First-principles data

| Crystal | Space group | Theory | Computed bandgap energy [eV] |
|---|---|---|---|
| Pd3SnO8 | P2/m, monoclinic | r2SCAN | 1.4 |